Computed values

Task: estimate the RPBE//r²SCAN+rVV10 result for the reaction O-H* + HfCl4 → O-HfCl3* + HCl (first ligand exchange) on a-InGaZnO₄ with 6.9 OH/nm² (slab model with a 1.16 nm² lateral cell) (remark: r2SCAN+rVV10 missed its lab check on barriers; one patch of a glass that a learned potential made).
Answer: apparent barrier referenced to separated reactants 0.07 eV and E_a,rev (from adsorbed products) 0.23 eV